DFT results

[DD-r2SCAN] beta-Si3N4 (#176), Si self-interstitial (Si_i), total magnetic moment 0 μB for q = -2 and 1 μB for q = -3: mass-weighted displacement ΔQ between charge states -2 and -3 = 5.79 amu^½ Å, max. atomic displacement, -2/-3 = 0.55 Å
[HISS] GaN (gallium nitride), Ru-on-Ga substitution (Ru_Ga), overall spin moment 3 μB when the defect charge is 0, 4 μB when it is -1, metastable arrangement when it is 0 (remark: a lower electronic state was found; the spin is unsure): mass-weighted displacement ΔQ between charge states 0 and -1 = 1.56 amu^½ Å, max. atomic displacement, 0/-1 = 0.22 Å